compound; space group; method; remark; formation enthalpy [eV atom⁻¹]; experiment
Rb2TlScCl6; P4/mmm; rev-vdW-DF2; -; -1.89; -
NpN; P63mc; r²SCAN; -; -1.51; NpN (Fm-3m): formation enthalpy = -305 kJ/mol (298.15 K, assessed value, from vaporisation data near 2000 K, vapour pressure measurements)
BaAu2SnSeS3; P1; rMS-RPBEl; doubtful: it includes the strain energy of another functional's geometry; -0.67; -
HfMo2Si3C6; P3m1; PET-OMat-S (machine-learned potential); -; 0.15; -
Y3Co3Sn; Cmcm; AM05; doubtful: it includes the strain energy of another functional's geometry; -0.30; -
CsCrP2S7; C2; r²SCAN; -; -0.77; -
Ca3MgZn2N2Sb2; Pm; r²SCAN; -; -0.77; -
MgZnSn2As4; Aem2; GGA-PBEsol; -; -0.18; -